Simulation summary

PbPSe3 in P21/c, keeping the SnPSe3 lattice
functional: GGA-PBE
mean distance to the nearest neighbour: 2.398 Å
mean distance from the Pb site to its 5 nearest neighbours: 3.184 Å